First-principles data

[derived from the study of a defect (r²SCAN, against HSE06's band edges), and from the study of self-trapping (r²SCAN, with the carrier's self-interaction removed)] GaLiGeO4 (R3, no. 146): energy cost of replacing a hole with a proton = -1.51 eV
[derived from the study of a defect (r²SCAN, against HSE06's band edges), and from the study of self-trapping (r²SCAN, with the carrier's self-interaction removed)] GeSiO4 (P3121, no. 152): energy cost of replacing a hole with a proton = -1.45 eV
[derived from the study of a defect (r²SCAN, against HSE06's band edges), and from the study of self-trapping (r²SCAN, with the carrier's self-interaction removed)] Sc3O4F (Pnma, no. 62): energy cost of replacing a hole with a proton = -1.76 eV
[derived from the study of a defect (r²SCAN, against HSE06's band edges), and from the study of self-trapping (r²SCAN, with the carrier's self-interaction removed)] Ca3Ga3Ge2TaO14 (P321, no. 150): energy cost of replacing a hole with a proton = -1.46 eV